crystal; symmetry; theory; electron band mass [m₀]
Sr4AgF10; No. 166; r²SCAN; 3.30
KYbFeO3; No. 63; r2SCAN+U; 13.00
Cs2Rh2NpS6; No. 12; r2SCAN+rVV10; 2.50
CaZrTeO6; No. 149; r²SCAN; 0.60
double perovskite LiLa2RuO6; -; r²SCAN; 3.10
C10H26Cl2MgN6O8; No. 2; r2SCAN+rVV10; 5.60
CsGaMo2O8; No. 164; r²SCAN; 4.30
CsNaV2Br8; R-3; r2SCAN+U+rVV10; 11.00